DFT results

## an O vacancy near the interface of SiO2 on Si0.75Ge0.25(001) strained to Si, 5.7 Å into the amorphous SiO2 from interface 1, total charge +1, reaction: Si-H-Si → Si-Si + H on a nearby anion
r2SCAN results
remark: one path at one site in one model; the products have a lower arrangement; only H's modes are counted; not checked against measurements
zero-point vibrational energy (ZPVE) correction to the forward barrier height, with H: -0.057 eV
ΔE_ZPE‡ (forward, D): -0.040 eV
ΔZPE of the reverse barrier with hydrogen: -0.154 eV
zero-point shift of the backward barrier, ²H: -0.109 eV
ZPE(final state) − ZPE(initial state), H isotope: 0.097 eV
ΔZPE of reaction for D: 0.069 eV

## vacant O site near the boundary between a nitrided SiO₂ film and the polar faces of the 4H polytype of SiC, 0.4 Å into the amorphous SiO2 from interface 1, the Si face, (0001), of 4H-SiC against nitrided SiO2, total charge +1, reaction: Si-H-Si → Si-Si + H on a nearby anion
r2SCAN results
remark: one path at one site in one model; only H's modes are counted; not checked against measurements
zero-point vibrational energy (ZPVE) correction to the forward barrier height, with H: -0.078 eV
ΔE_ZPE‡ (forward, D): -0.056 eV
ΔZPE of the reverse barrier with hydrogen: -0.183 eV
zero-point shift of the backward barrier, ²H: -0.129 eV
ZPE(final state) − ZPE(initial state), H isotope: 0.104 eV
ΔZPE of reaction for D: 0.074 eV

## silicon dangling bond with two Si neighbors and one O neighbor, near the interface between Si(001) and HfSiO₄, 0.6 Å into the Si from interface 2, the lower (001) face of Si against HfSiO4, total charge 0, reaction: Si-H → bare Si + H on a nearby anion
r2SCAN results
remark: one path at one site in one model; only H's modes are counted, with one too many at the saddle; the same calculation in HSE06 missed its lab check
zero-point vibrational energy (ZPVE) correction to the forward barrier height, with H: 0.047 eV
ΔE_ZPE‡ (forward, D): 0.033 eV
ΔZPE of the reverse barrier with hydrogen: -0.046 eV
zero-point shift of the backward barrier, ²H: -0.032 eV
ZPE(final state) − ZPE(initial state), H isotope: 0.093 eV
ΔZPE of reaction for D: 0.065 eV

## silicon dangling bond back-bonded to three oxygen atoms near the interface of SiO₂ with Si(001), 3.1 Å into the amorphous SiO2 from interface 1, total charge 0, reaction: Si-H + H2O → Si-OH + H2
r2SCAN results
remark: one path at one site in one model; only H's modes are counted; not checked against measurements
zero-point vibrational energy (ZPVE) correction to the forward barrier height, with H: -0.130 eV
ΔE_ZPE‡ (forward, D): -0.092 eV
ΔZPE of the reverse barrier with hydrogen: 0.060 eV
zero-point shift of the backward barrier, ²H: 0.042 eV
ZPE(final state) − ZPE(initial state), H isotope: -0.189 eV
ΔZPE of reaction for D: -0.134 eV